First-principles data

Compound & Symmetry & Functional & Result \\
\hline
monoclinic FePd$_6$ & C2/m & r²SCAN & μ_0M_s 0.62 T; spin polarisation P(E$_F$) -61 % \\
La8Co2Ag3 & C2/m & r²SCAN & μ_0M_s 0.019 T; spin polarisation P(E$_F$) 8 % \\
orthorhombic CeS$_3$Y & Pnma & r²SCAN & μ_0M_s 0.10 T \\
tetragonal FeNpRh$_2$ & P4/mmm & r²SCAN & μ_0M_s 0.072 T; spin polarisation P(E$_F$) -85 % \\